{"compound": "4H-SiC", "space_group": "P63mc", "system": "Ni on Si's site, 4H polytype, charge -2, spin 1, on the hexagonal site of Si, about C3v symmetry, nucleus: C with 3 Si at 1.81 Å and 1 Ni at 2.03 Å, 2.03 Å from the atom with the most spin", "method": "DD-PBE0 on HSE06 geometries", "¹³C Fermi contact term a [MHz]": -2.62, "¹³C anisotropic hyperfine parameter b (A∥ = a + 2b) [MHz]": 0.64, "net unpaired spin inside the atomic Voronoi polyhedron [electrons]": 0.027}
{"compound": "diamond (C)", "system": "substitutional fluorine impurity, charge -1, spin 1, about C3v symmetry, nucleus: C with 4 C at 1.52 to 1.55 Å, 2.33 Å from the atom with the most spin, mean of 3 alike", "method": "DD-PBE0 on HSE06 geometries", "¹³C Fermi contact term a [MHz]": 18.9, "¹³C anisotropic hyperfine parameter b (A∥ = a + 2b) [MHz]": 1.93, "net unpaired spin inside the atomic Voronoi polyhedron [electrons]": 0.032}